First-principles data

| crystal | symmetry | system | functional | remark | result |
|---|---|---|---|---|---|
| tetragonal intermetallic PdGa5 | I4/mcm | r2SCAN structure | HSE06 + Boltzmann transport with a constant mean free path | the same calculation in r2SCAN missed its lab check; so anisotropic that a polycrystal's value can lie far from the mean | ordinary weak-field Hall coefficient at 295 K (negative if electron-like) (field along a) 2.75 ×10⁻¹⁰ m³/C; ordinary weak-field Hall coefficient at 295 K (negative if electron-like) (field along c) 1.45 ×10⁻¹⁰ m³/C; ordinary weak-field Hall coefficient at 295 K (negative if electron-like) (averaged over directions) 2.32 ×10⁻¹⁰ m³/C |
| B2 YAu | Pm-3m | r2SCAN structure | LAK + Boltzmann transport with a constant mean free path | the same calculation in r2SCAN missed its lab check | ordinary weak-field Hall coefficient at 295 K (negative if electron-like) 0.502 ×10⁻¹⁰ m³/C |
| ScSn2 | I41/amd | r2SCAN structure | LAK + Boltzmann transport with a constant mean free path | the same calculation in r2SCAN missed its lab check; so anisotropic that a polycrystal's value can lie far from the mean | ordinary weak-field Hall coefficient at 295 K (negative if electron-like) (field along a) -1.62 ×10⁻¹⁰ m³/C; ordinary weak-field Hall coefficient at 295 K (negative if electron-like) (field along c) -0.594 ×10⁻¹⁰ m³/C; ordinary weak-field Hall coefficient at 295 K (negative if electron-like) (averaged over directions) -1.28 ×10⁻¹⁰ m³/C |
| orthorhombic barium monogermanide | Cmcm | r2SCAN structure, axes c < a < b | r2SCAN + Boltzmann transport with a constant mean free path | this method missed its lab check; the mean Hall coefficient's sign depends on the scattering that is assumed; so anisotropic that a polycrystal's value can lie far from the mean | ordinary weak-field Hall coefficient at 295 K (negative if electron-like) (field along a) -51.9 ×10⁻¹⁰ m³/C; ordinary weak-field Hall coefficient at 295 K (negative if electron-like) (field along b) 13.6 ×10⁻¹⁰ m³/C; ordinary weak-field Hall coefficient at 295 K (negative if electron-like) (field along c) -54.2 ×10⁻¹⁰ m³/C; ordinary weak-field Hall coefficient at 295 K (negative if electron-like) (averaged over directions) -30.8 ×10⁻¹⁰ m³/C |
| C16 Zr2Ni | I4/mcm | r2SCAN structure | HSE06 + Boltzmann transport with a constant mean free path | the same calculation in r2SCAN missed its lab check; the mean Hall coefficient's sign depends on the scattering that is assumed | ordinary weak-field Hall coefficient at 295 K (negative if electron-like) (field along a) 2.62 ×10⁻¹⁰ m³/C; ordinary weak-field Hall coefficient at 295 K (negative if electron-like) (field along c) -1.62 ×10⁻¹⁰ m³/C; ordinary weak-field Hall coefficient at 295 K (negative if electron-like) (averaged over directions) 1.20 ×10⁻¹⁰ m³/C |
| orthorhombic rhenium germanide (Re3Ge7) | Cmcm | r2SCAN structure, axes a < b < c | r2SCAN + spin-orbit coupling + Boltzmann transport with a constant relaxation time | the same calculation in r2SCAN missed its lab check on Hall coefficients for a constant mean free path; so anisotropic that a polycrystal's value can lie far from the mean | ordinary weak-field Hall coefficient at 295 K (negative if electron-like) (field along a) -52.7 ×10⁻¹⁰ m³/C; ordinary weak-field Hall coefficient at 295 K (negative if electron-like) (field along b) -14.2 ×10⁻¹⁰ m³/C; ordinary weak-field Hall coefficient at 295 K (negative if electron-like) (field along c) -6.30 ×10⁻¹⁰ m³/C; ordinary weak-field Hall coefficient at 295 K (negative if electron-like) (averaged over directions) -24.4 ×10⁻¹⁰ m³/C |
| cubic sodium palladium oxide (NaPd3O4) | Pm-3n | r2SCAN structure | HSE06 + Boltzmann transport with a constant relaxation time | the same calculation in r2SCAN missed its lab check on Hall coefficients for a constant mean free path | ordinary weak-field Hall coefficient at 295 K (negative if electron-like) 2.77 ×10⁻¹⁰ m³/C |
| cubic intermetallic Li2AgIn | F-43m | r2SCAN structure | r2SCAN + spin-orbit coupling + Boltzmann transport with a constant mean free path | the same calculation in r2SCAN missed its lab check | ordinary weak-field Hall coefficient at 295 K (negative if electron-like) 0.673 ×10⁻¹⁰ m³/C |
| tetragonal indium monobismuthide | P4/nmm | r2SCAN structure | r2SCAN + Boltzmann transport with a constant mean free path | this method missed its lab check; without dispersion, so weakly bound layers or chains may lie too far apart; the mean Hall coefficient's sign depends on the scattering that is assumed; the bands' parts of the mean Hall coefficient nearly cancel, so unequal scattering could change even its sign | ordinary weak-field Hall coefficient at 295 K (negative if electron-like) (field along a) 2.22 ×10⁻¹⁰ m³/C; ordinary weak-field Hall coefficient at 295 K (negative if electron-like) (field along c) 10.8 ×10⁻¹⁰ m³/C; ordinary weak-field Hall coefficient at 295 K (negative if electron-like) (averaged over directions) 5.09 ×10⁻¹⁰ m³/C |
| triclinic intermetallic KHg | P-1 | r2SCAN structure, axes a < b < c | PBEsol + Boltzmann transport with a constant relaxation time | the same calculation in r2SCAN missed its lab check on Hall coefficients for a constant mean free path; a component's sign depends on the scattering that is assumed; so anisotropic that a polycrystal's value can lie far from the mean | ordinary weak-field Hall coefficient at 295 K (negative if electron-like) (averaged over directions) -9.85 ×10⁻¹⁰ m³/C |
| L12 scandium trialuminide | - | r2SCAN structure | LAK + Boltzmann transport with a constant mean free path | the same calculation in r2SCAN missed its lab check | ordinary weak-field Hall coefficient at 295 K (negative if electron-like) -0.231 ×10⁻¹⁰ m³/C |
| Zr5Sn3 | P63/mcm | r2SCAN structure | LAK + Boltzmann transport with a constant mean free path | the same calculation in r2SCAN missed its lab check; a component's sign depends on the scattering that is assumed | ordinary weak-field Hall coefficient at 295 K (negative if electron-like) (field along a) -0.558 ×10⁻¹⁰ m³/C; ordinary weak-field Hall coefficient at 295 K (negative if electron-like) (field along c) 9.20 ×10⁻¹⁰ m³/C; ordinary weak-field Hall coefficient at 295 K (negative if electron-like) (averaged over directions) 2.69 ×10⁻¹⁰ m³/C |